Calculations on the initial uptake of MoCl5 after the inhibitor bis(dimethylamino)dimethylsilane (100 Pa; a full layer wherever it stays) on clean Mo(110) vs. SiOCH modelled as methylated a-SiO2 with 2.8 Si-CH3/nm² and 1.4 OH/nm² (precursor partial pressure 10 Pa) with transition-state theory on rev-vdW-DF2//r2SCAN+rVV10 (no better than guessing on published processes) (remark: this method missed its lab check on sticking probabilities; first steps on ideal surfaces, not a film's selectivity; one patch of a glass that a learned potential made; the slab may have a lower form; this approach missed its lab check on selectivity; uptake on Mo(110) is rough) yield a log10 of the uptake rate on Mo(110) over that on SiOCH (250 °C) of 19.6, a log10 of the uptake rate on Mo(110) over that on SiOCH (400 °C) of 16.3 and a log10 of the uptake rate on Mo(110) over that on SiOCH (550 °C) of 14.2.
With r2SCAN+rVV10, we obtain for Al0.67Sc0.33N constrained to the flat-layered hexagonal structure and containing 6.25% Mg on a cation basis plus compensating V_N on 2.08% of the N sublattice (fully relaxed, single Al29Sc16Mg3N47 SQS) an effective coordination number of Al of 4.5, a mean bond length of Al of 1.978 Å, an effective coordination number of Sc of 4.7, a mean bond length of Sc of 2.104 Å, an effective coordination number of Mg of 4.2 and a mean bond length of Mg of 2.075 Å.
Calculations on the gas-phase reaction InBr3(NCMe) → InBr3 + MeCN (NCMe: acetonitrile) with ωB97M(2)//PBE0-D3(BJ) (remark: this method missed its lab check) yield a bond dissociation enthalpy at 298 K of 81.7 kJ/mol.
Calculations on the gas-phase reaction Rh(cod)Cp → Rh(cyclo[CH2CH2CHCHCH2CHCHCH])Cp + H (cod: 1,5-cyclooctadiene) with PBE0-D3(BJ) (remark: not checked against measurements) yield a reaction enthalpy at 298 K of 357.6 kJ/mol and a reaction entropy at 298 K and 1 bar of 122 J/(mol K).
With r2SCAN with HSE06 band edges, we obtain for interstitial Mo in rutile (TiO2) (Δμ_i = 0 for all elements, relative to the elemental phases) (remark: a lower state may be missing; an unsure finite-size correction; not checked against measurements) a formation energy with Fermi level in mid gap of -3.48 eV and a most stable charge with Fermi level in mid gap of 6 e.
Calculations on one H2 molecule in amorphous HfSiO4 (at one cell's lowest site, centred 2.73 Å from the nearest atom of the undisturbed glass, closest contact H to O 2.54 Å) with r2SCAN on r2SCAN+rVV10 geometries (remark: not checked against measurements; a learned potential made the glass) yield a solution energy (from the free gas, negative if bound) of -0.12 eV.
With a collision-limit estimate on ωB97M(2)//PBE0-D3(BJ) with Lindemann falloff, we obtain for the gas-phase reaction AlBrI2 → AlBrI + I (remark: not checked against measurements) a log10 of an upper bound on the rate constant in s⁻¹ (300 °C, in 100 Pa of N2) of -16.4.
Calculations on H loss from cyclo[C(CHCH)CHCHCHCHCH]* to the surface, giving cyclo[C(CHC)CHCHCHCHCH]* + H*, on Ru(10-11) with rev-vdW-DF2 (remark: not checked against measurements) yield a reaction energy (each species adsorbed separately) of -0.43 eV.